DFT results

Crystal & Space group & Case & Method & Remark & Result \\
\hline
PtPdSi$_{2}$ & Pmc2$_{1}$, No. 26 & Cu substituting for Pt, on 1 of 8 sublattice sites & SevenNet-0 (machine-learned potential) & - & substitution energy 1.23 eV \\
ordered Cd$_{0.5}$Hg$_{0.5}$S & - & (11-20)-oriented slab, about 8 Å thick, with selenium in place of the outermost sulfur & rSCAN & - & electron affinity 4.39 eV \\
zinc-blende gallium bismuthide & F-43m, No. 216 & Ti substituting for Ga, on 1 of 16 sublattice sites & DFT-PBE & - & lattice constant a 6.458 Å; mean distance from the doped site to its 4 nearest neighbours 2.788 Å; change in volume per atom 0.265 % \\
VNbO$_{4}$(110) & I4$_{1}$md, No. 109 & 9.4 Å slab & WC & doubtful: it includes the strain energy of another functional's geometry & surface energy 1.19 J/m2 \\
Sb4SeTe5 & - & sheet & DFT-PBEsol & - & ionization energy 4.90 eV \\
ordered Mg$_{0.5}$Cd$_{0.5}$Te(11-20) & R3m, No. 160 & 7.0 Å slab & r²SCAN+rVV10 & - & calculated band gap 2.26 eV \\
In$_{2}$GaP$_{3}$(100) & I-4m2, No. 119 & 6.1 Å slab & DFT-PBE & - & electron affinity 4.67 eV \\
alpha-LiH2N & I-4 & neutral Li vacancy (13-fold site), 32-atom cell & DFT (r2SCAN) & - & net spin moment of the cell 1 μB; largest spin moment on one atom 0.338 μB \\
ordered Hf$_{0.5}$Zr$_{0.5}$N & P4/mmm, No. 123 & - & DFT-PBEsol & - & density of states within about 0.4 eV of the Fermi level 0.311 states/eV per atom; energy of mixing from HfN and ZrN in the Fm-3m structure 0.489 meV/atom \\
Ta$_{2}$WTiSi$_{4}$ & Pmm2, No. 25 & Nb substituting for Ta (next to 6 Si, 2 Ta and 4 W), on 1 of 8 sublattice sites & DFT-PBE & - & substitution energy -0.16 eV \\
ZrWC & P3m1 & neutral Zr vacancy, 27-atom cell & DFT-PBEsol & - & mean outward shift of the defect site's first shell of neighbours 0.102 Å; largest shift of a host atom 0.114 Å \\
CuAl3 & R-3m & (11-20) surface, 4.3 Å film & DFT-PBE & - & mean distance to the nearest neighbour 2.648 Å; distance between the film's outermost nuclei 2.930 Å; shortest distance between two atoms 2.514 Å \\